Task: estimate the HSE result for ZrS (space group P4/nmm, #129) (+2% biaxial strain in the (001) plane, other dimensions held) (remark: doubtful).
Answer: DOS within ~0.2 eV of E_F 0.564 states/eV per atom and mean Fermi speed 5.297 10⁵ m/s

Q: What does GGA-PBEsol give for Ag5In (space group R32, #155)?
A: The DOS within ~0.2 eV of E_F is 0.290 states/eV per atom, the G_Hill is 27.83 GPa, the Hill-averaged Young's modulus is 77.01 GPa, the C11 is 150.1 GPa, the C12 is 105.9 GPa and the C13 is 73.48 GPa.

Q: What does r²SCAN give for NiPtPb2 (space group P-3m1)?
A: The DOS within ~0.2 eV of E_F is 0.457 states/eV per atom and the mean Fermi speed is 8.370 10⁵ m/s.

Q: What does HISS give for MgYCu4 (space group F-43m, #216)?
A: The DOS within ~0.2 eV of E_F is 0.350 states/eV per atom.

Q: What does r²SCAN give for BaCu2 (space group Fd-3m, #227)?
A: The DOS within ~0.2 eV of E_F is 0.331 states/eV per atom, the direction-averaged Drude plasma frequency is 2.490 eV and the mean ρ_0 × λ over crystal directions is 32.39 10⁻¹⁶ Ω m².

Task: estimate the GGA-PBEsol result for rock salt InP (-1% biaxial strain in the (110) plane).
Answer: DOS within ~0.2 eV of E_F 0.521 states/eV per atom, mean Fermi speed 7.500 10⁵ m/s, strain energy per atom 2.105 meV per atom and average in-plane stress (σ_xx + σ_yy)/2 (tensile > 0) -1.642 GPa

Q: What does BEEF-vdW give for ScPtPdIn (space group F-43m, #216)?
A: The DOS within ~0.2 eV of E_F is 0.504 states/eV per atom and the mean Fermi speed is 6.387 10⁵ m/s.

Task: estimate the r²SCAN result for TlGeP (space group P3m1).
Answer: DOS within ~0.2 eV of E_F 0.027 states/eV per atom

Task: estimate the AM05 result for BaCuSn (space group P-6m2) (on the lattice of BaAuSn).
Answer: DOS within ~0.2 eV of E_F 0.748 states/eV per atom and mean Fermi speed 3.864 10⁵ m/s

Task: estimate the r²SCAN result for Pt3Au2Cu (space group P-3m1, #164) (-1.5% uniaxial strain along [1-100]).
Answer: DOS within ~0.2 eV of E_F 0.482 states/eV per atom, strain energy per atom 2.442 meV per atom and uniaxial stress (+ tensile, − compressive) -3.413 GPa

Q: What does DFT-LDA give for BeZnGe2Bi4 (space group I-4, #82)?
A: The DOS within ~0.2 eV of E_F is 0.114 states/eV per atom.

Q: What does DFT-LDA give for IrSb (space group P6_3/mmc, #194)?
A: The DOS within ~0.2 eV of E_F is 0.465 states/eV per atom and the mean Fermi speed is 7.849 10⁵ m/s.

Q: What does optB88-vdW give for rock-salt HfN (space group Fm-3m) (+0.8% uniaxial strain along [111])?
A: The DOS within ~0.2 eV of E_F is 0.309 states/eV per atom, the mean Fermi speed is 10.60 10⁵ m/s, the strain energy per atom is 0.704 meV per atom and the uniaxial stress (+ tensile, − compressive) is 2.452 GPa.

Task: estimate the r²SCAN result for Hf3ZrCN3 (space group I4mm, #107).
Answer: DOS within ~0.2 eV of E_F 0.251 states/eV per atom

Task: estimate the rev-vdW-DF2 result for BaSrPt2Ge6 (space group Amm2, #38) (-1.5% uniaxial strain along [001], other dimensions held).
Answer: DOS within ~0.2 eV of E_F 0.325 states/eV per atom, strain energy per atom 1.843 meV per atom and uniaxial stress (+ tensile, − compressive) -1.887 GPa

Q: What does r²SCAN give for HfAl2Mn3 (space group P4/mmm, #123)?
A: The DOS within ~0.2 eV of E_F is 0.620 states/eV per atom, the degree of spin polarisation around E_F is -31.94 % and the maximum local spin moment is 3.466 μB.

Q: What does WC give for LaAu4Sn (space group P6/mmm, #191)?
A: The DOS within ~0.2 eV of E_F is 0.491 states/eV per atom.

Q: What does vdW-DF-cx give for Ca3CoC4 (space group C2/m, #12)?
A: The DOS within ~0.2 eV of E_F is 0.310 states/eV per atom.

Task: estimate the GGA-PBEsol result for beta-CoGa (+6.75% shear strain between [001] and [110]).
Answer: DOS within ~0.2 eV of E_F 0.698 states/eV per atom, mean Fermi speed 2.651 10⁵ m/s, strain energy per atom 20.60 meV per atom and shearing stress 8.486 GPa

Q: What does HISS give for ScHfZnCd (space group P4mm, #99) (on the lattice of ScHfZnIn)?
A: The DOS within ~0.2 eV of E_F is 0.473 states/eV per atom and the mean Fermi speed is 4.864 10⁵ m/s.

Task: estimate the HSE result for Zr4CSb2P (space group P-3m1, #164).
Answer: DOS within ~0.2 eV of E_F 0.429 states/eV per atom

Task: estimate the MS-PBEl result for TiSi2-type TiGe2 (-1% biaxial strain in the (001) plane).
Answer: DOS within ~0.2 eV of E_F 0.352 states/eV per atom, strain energy per atom 2.897 meV per atom and average in-plane stress (σ_xx + σ_yy)/2 (tensile > 0) -2.839 GPa

Q: What does r²SCAN give for HfTi2GaB (space group P4/mmm, #123)?
A: The DOS within ~0.2 eV of E_F is 0.575 states/eV per atom.

Q: What does r²SCAN give for ZrIn2Ga (space group I4/mmm, #139)?
A: The DOS within ~0.2 eV of E_F is 0.277 states/eV per atom and the mean Fermi speed is 7.927 10⁵ m/s.

Task: estimate the DFT-LDA result for SnPt2Se6 (space group P-3m1, #164) (+1.5% biaxial strain in the (0001) plane).
Answer: DOS within ~0.2 eV of E_F 0.154 states/eV per atom

Task: estimate the SCAN+rVV10 result for TiCu5 (space group F-43m).
Answer: DOS within ~0.2 eV of E_F 0.654 states/eV per atom

Task: estimate the r²SCAN result for Rh4GaAlSn2 (space group Pmmm).
Answer: DOS within ~0.2 eV of E_F 0.353 states/eV per atom, G_Hill 58.64 GPa, Hill-averaged Young's modulus 159.1 GPa, Poisson's ratio (Voigt–Reuss–Hill average) 0.357, longitudinal wave velocity of the polycrystalline aggregate 5.085 km/s and isotropic aggregate V_S 2.401 km/s

Task: estimate the HSEsol result for MgCdPt2In2 (space group P-4m2) (+2% biaxial strain in the (001) plane, other dimensions held).
Answer: DOS within ~0.2 eV of E_F 0.395 states/eV per atom and average in-plane stress (σ_xx + σ_yy)/2 (tensile > 0) 3.860 GPa

Task: estimate the GGA-PBEsol result for VFeCoSi (space group F-43m, #216).
Answer: DOS within ~0.2 eV of E_F 0.561 states/eV per atom, mean Fermi speed 1.928 10⁵ m/s, degree of spin polarisation around E_F 84.20 % and maximum local spin moment 1.065 μB

Task: estimate the r²SCAN result for Ca2Rh3Cd (space group R-3m, #166).
Answer: DOS within ~0.2 eV of E_F 0.805 states/eV per atom

Task: estimate the r2SCAN+SOC result for Ca2InGaN2 (space group P4mm) (at 9 GPa).
Answer: DOS within ~0.2 eV of E_F 0.126 states/eV per atom

Q: What does HSE give for Ca2InGaAs2 (space group P4mm, #99) (at 3 GPa)?
A: The DOS within ~0.2 eV of E_F is 0.234 states/eV per atom.